Simulation summary

AM05 gives K₂PbZrTe₄ in P2/m, monoclinic a ΔH_f of -0.89 eV atom⁻¹.
BEEF-vdW predicts that Ba₆Cu₂AuBi₃ in Immm, orthorhombic has a ΔH_f of -0.70 eV atom⁻¹.
r2SCAN+D3(BJ)-ATM predicts that bismuth tetroxide (BiO₂) in C2/c, monoclinic (remark: doubtful: it includes the strain energy of another functional's geometry) has a ΔH_f of -1.14 eV atom⁻¹.
WC gives SrCaAl2 in Amm2 (remark: doubtful: it includes the strain energy of another functional's geometry) a ΔH_f of -0.20 eV atom⁻¹.
DFT-PBEsol predicts that TiPt₄Al₃ in P4/mmm, tetragonal has a ΔH_f of -0.94 eV atom⁻¹.
DFT (LDA) predicts that Rb₄MgP₂ in R-3m, rhombohedral has a ΔH_f of -0.40 eV atom⁻¹.
DFT-PBEsol gives Hf₃TaRh₂ in P4/mmm, tetragonal a ΔH_f of -0.56 eV atom⁻¹.
DFT-HSE06 gives Ti2B in R3m (remark: doubtful: it includes the strain energy of another functional's geometry) a ΔH_f of -0.54 eV atom⁻¹.
r2SCAN+SOC gives HfSi5Mo2Ru4 in I4/mmm a ΔH_f of -0.51 eV atom⁻¹.
WC predicts that K₂MoOF₅ in I4mm, tetragonal has a ΔH_f of -2.63 eV atom⁻¹.
DFT-PBEsol gives InCu₂SiS₄ in I-42m, tetragonal a ΔH_f of -0.45 eV atom⁻¹.
AM05 gives Cs₆Br₅Cl in P-62m, hexagonal (remark: doubtful: it includes the strain energy of another functional's geometry) a ΔH_f of -1.83 eV atom⁻¹.
MACE-MPA-0+D3(BJ) (machine-learned potential) gives NaCd₂GaSe₄ in Pmn2₁, orthorhombic a ΔH_f of -0.72 eV atom⁻¹.
BLYP+SOC predicts that Hf3MoRu2 in P4/mmm (remark: doubtful: it includes the strain energy of another functional's geometry) has a ΔH_f of -0.54 eV atom⁻¹.
SOGGA11 predicts that CaAlGaSe4 in Ama2 has a ΔH_f of -1.03 eV atom⁻¹.
DFT-PBEsol gives wurtzite AlP in P63mc a ΔH_f of -0.57 eV atom⁻¹. In the lab, AlP (zinc blende, F-43m) shows a formation enthalpy of -167 kJ/mol (298 K).